ordered GaP₀.₂As₀.₈ in Cm
functional: r2SCAN
ΔE_f: -0.47 eV/atom

luberoite (Pt₅Se₄)
functional: AM05
remark: doubtful: it includes the strain energy of another functional's geometry
ΔE_f: -0.29 eV/atom
experiment: formation enthalpy = -241.67 kJ/mol

Ni₃Cu₃Sb₂ in P4̄m2
functional: r2SCAN
ΔE_f: 0.02 eV/atom

Al4P3As in Amm2
functional: PBE+D3(BJ)
ΔE_f: -0.56 eV/atom

TiIn₃O₆ in R3
functional: vdW-DF-cx
ΔE_f: -2.02 eV/atom

silver gallate in I4̄2d
functional: PBE+D3(BJ)
remark: doubtful: it includes the strain energy of another functional's geometry
ΔE_f: -1.13 eV/atom

RbMnPbF₇ in Cmcm
functional: PBE+U
ΔE_f: -2.70 eV/atom

SiC5 in P3m1
functional: optB88-vdW
ΔE_f: 0.38 eV/atom

Pb₂Sb₂O₅ in P3̄m1
functional: r2SCAN+rVV10
remark: doubtful: it includes the strain energy of another functional's geometry
ΔE_f: -1.02 eV/atom

Ba₂HfNbO₆ in P4/mmm
functional: r2SCAN
ΔE_f: -3.36 eV/atom

Co5Pd in Cm, spins ferromagnetic
functional: LDA
remark: doubtful: it includes the strain energy of another functional's geometry
ΔE_f: 0.08 eV/atom

monoclinic NiP2 in C2/c
functional: PBE
ΔE_f: -0.38 eV/atom
experiment: formation enthalpy = -129.3 kJ/mol (298 K, relative to white phosphorus)

KMgHBr₂ in Pmmm
functional: LDA
ΔE_f: -1.49 eV/atom

YAuTi₂O₆ in Pmn2₁
functional: PBEsol
ΔE_f: -2.67 eV/atom

Sc₆Al₂CN in Fm3̄m
functional: PET-OMat-S (machine-learned potential)
ΔE_f: -0.87 eV/atom

Pb₂SnTiS₆ in Fm3̄m
functional: rVV10
ΔE_f: -0.54 eV/atom

In₄GaPAs₄ in I4mm
functional: SevenNet-l3i5 (machine-learned potential)
ΔE_f: -0.04 eV/atom

CaMgW₂Se₈ in I4̄
functional: AM05
remark: doubtful: it includes the strain energy of another functional's geometry
ΔE_f: -0.43 eV/atom

HfSiO4 in F-43m
functional: MACE-MPA-0 (machine-learned potential)
ΔE_f: -3.19 eV/atom
experiment: HfSiO4 (hafnon (zircon structure), I41/amd): formation enthalpy = -2050.6 kJ/mol (298 K, drop solution calorimetry)

TlGeI₃ in R3m
functional: MS2
remark: doubtful: it includes the strain energy of another functional's geometry
ΔE_f: -0.47 eV/atom

Pb₂OF₂ in C2/m
functional: LDA
remark: doubtful: it includes the strain energy of another functional's geometry
ΔE_f: -1.97 eV/atom

B5N2P3 in Imm2
functional: PBE
ΔE_f: -0.35 eV/atom

MgAl2HfO6 in P4/mmm
functional: MS2
remark: doubtful: it includes the strain energy of another functional's geometry
ΔE_f: -2.69 eV/atom

Cu₂SnSiO₄ in P3̄m1
functional: rVV10
remark: doubtful: it includes the strain energy of another functional's geometry
ΔE_f: -0.99 eV/atom